Computed values

With DFT (PBEsol), we obtain for L12 Ni3Mn [Pm-3m] an a-axis lattice constant of 3.505 Å, a calculated density of 8.911 g/cc and a mean nearest-neighbor separation of 2.478 Å. In experiments on it, a = 3.58 Å (cP4).

With DFT (PBEsol), we obtain for trigonal In$_{3}$PAs$_{2}$ [P3m1] an a-axis lattice constant of 4.250 Å, a cell parameter along the c axis of 10.42 Å, a calculated density of 5.351 g/cc and a mean nearest-neighbor separation of 2.587 Å.

Calculations on tetragonal Pt$_{2}$NCl [P4$_{2}$] ((001) in-plane biaxial strain of +1.5%) with DFT (PBE) (remark: doubtful) yield an a-axis lattice constant of 7.624 Å, a cell parameter along the c axis of 5.901 Å, a calculated density of 8.513 g/cc and an out-of-plane strain ε$_{⊥}$ for the (001) orientation of -0.905 %.

Calculations on hexagonal Ti$_{2}$Sn [P6$_{3}$/mmc] with DFT (PBEsol) yield an a-axis lattice constant of 4.691 Å, a cell parameter along the c axis of 5.566 Å, a calculated density of 6.713 g/cc, a mean nearest-neighbor separation of 2.733 Å, a shortest Ti–neighbor distance in the first coordination shell of 2.709 Å and a longest Ti–neighbour distance in the first coordination sphere of 3.045 Å. In the lab, it shows a = 4.65 Å (hP6).